First-principles data

At the LAK level, neutral antisite silicon on the germanium sublattice (site 2 of 3) in ordered Sn0.375Si0.125Ge0.5 in Amm2 (32-atom cell, from the pure elements) (remark: doubtful: it includes the strain energy of another functional's geometry) shows a defect formation energy of 0.1 eV. According to PBEsol, the (010) surface of CdGeN2 in Pna21 (6.9 Å film) has a calculated minimum direct band gap of 1.353 eV. According to sX-LDA, a sheet of SiBiTe3 has an ionisation energy of 5.8 eV. At the r2SCAN level, Ru2PtAl3 in Cmmm shows an average DOS within approximately ±0.4 eV of the Fermi level of 0.305 states/eV per atom. At the HSE06 level, Ti3Ir2Zn3 in P-62m shows an average DOS within approximately ±0.2 eV of the Fermi level of 0.442 states/eV per atom. At the MACE-MPA-0+D3(BJ) (machine-learned potential) level, Al3PAs2 in Imm2 shows a lowest ω_opt(Γ) (< 0 if imaginary) of 99.77 cm-1. According to rev-vdW-DF2, a neutral titanium-site vacancy (15-fold site) in Ti7Al6 in R-3m (52-atom cell) has an average DOS within approximately ±0.4 eV of the Fermi level of 0.879 states/eV per atom. According to LDA, Sb substituting for Sn in Mo6SnSe8 in R-3 (1 in 4) has an average DOS within approximately ±0.4 eV of the Fermi level of 0.451 states/eV per atom.